Computed values

Formula & Theory & Remark & Harmonic phonon specific heat at 100 K [J/g·K] & Harmonic phonon specific heat at 150 K [J/g·K] & Harmonic phonon specific heat at 200 K [J/g·K] & Harmonic phonon specific heat at 250 K [J/g·K] & Harmonic phonon specific heat at 300 K [J/g·K] & Harmonic phonon specific heat at 400 K [J/g·K] \\
\hline
glassy Hf$_{0.45}$Al$_{0.26}$Zr$_{0.22}$Ti$_{0.07}$O$_{1.87}$ & r2SCAN+rVV10 & a learned potential made the glass & 0.139 & 0.218 & 0.283 & 0.333 & 0.370 & 0.418 \\
glassy Ti$_{0.48}$Lu$_{0.4}$Zr$_{0.12}$O$_{1.8}$ & r2SCAN+rVV10 & a learned potential made the glass & 0.160 & 0.245 & 0.312 & 0.362 & 0.398 & 0.444 \\
amorphous Fe71B24W5 & r2SCAN meta-GGA & a learned potential made the glass & 0.202 & 0.292 & 0.348 & 0.385 & 0.409 & 0.438 \\
glassy silicon aluminum oxynitride (Si$_{0.81}$Al$_{0.19}$O$_{0.762}$N$_{0.762}$) & r2SCAN+rVV10 & a learned potential made the glass & 0.202 & 0.357 & 0.496 & 0.616 & 0.717 & 0.869 \\